DFT results

- Zr3O (R-3c), (10-10) surface, ending in Zr3O over Zr3O: DFT (r2SCAN) direction-averaged surface stress (tensile positive) 1.7 N/m
- Ge5AsTe4 (I4/mmm), (110) surface, ending in Ge5AsTe4 over Ge5AsTe4: r2SCAN+rVV10 direction-averaged surface stress (tensile positive) 0.3 N/m
- orthorhombic LaPd5Si2(011) (Immm), terminated by half a layer of La over Pd: DFT (r2SCAN) direction-averaged surface stress (tensile positive) 1.1 N/m
- monoclinic Zn2MnTe3(010) (Cc), terminated by ZnMnTe2 over Zn2Te2: r2SCAN+rVV10 direction-averaged surface stress (tensile positive) 0.2 N/m
- Ba2ZnBi2 (Ibam), (130) surface, ending in Ba over Bi and BaBi: r2SCAN+rVV10 direction-averaged surface stress (tensile positive) 0.3 N/m
- LiN3 (C2/m), (11-1) surface, ending in N over LiN: DFT (r2SCAN) direction-averaged surface stress (tensile positive) 0.3 N/m
- orthorhombic NaHF2(101) (Pnnm), terminated by F over NaH: DFT (r2SCAN) direction-averaged surface stress (tensile positive) 0.0 N/m
- orthorhombic Co3Ga2Ge(110) (Cmmm), terminated by half a layer of Ge over Co: DFT (r2SCAN) direction-averaged surface stress (tensile positive) 2.2 N/m
- CaLa3O4Se3 (Amm2), (100) surface, ending in half a plane of LaOSe over LaO: DFT (r2SCAN) direction-averaged surface stress (tensile positive) 1.0 N/m
- orthorhombic Pb3O4(110) (Pbam), terminated by O over 2 Pb: DFT (r2SCAN) direction-averaged surface stress (tensile positive) 0.3 N/m
- rhombohedral CdInSbS(11-20) (R3m), terminated by CdInSbS over CdInSbS: r2SCAN+rVV10 direction-averaged surface stress (tensile positive) 0.4 N/m
- cubic SnTe(100), terminated by SnTe over SnTe: r2SCAN+rVV10 direction-averaged surface stress (tensile positive) -0.1 N/m